Computed values

1. Sn5GeSe12 (space group C2, #5): HSE06 hybrid DFT (remark: doubtful: it includes the strain energy of another functional's geometry) alloy formation enthalpy from the Fdd2 parent compounds GeSe2 and SnSe2 1.082 meV/atom
2. SnGe5Se12 (space group C2): HSE06 hybrid DFT (remark: doubtful: it includes the strain energy of another functional's geometry) alloy formation enthalpy from the Fdd2 parent compounds GeSe2 and SnSe2 -1.503 meV/atom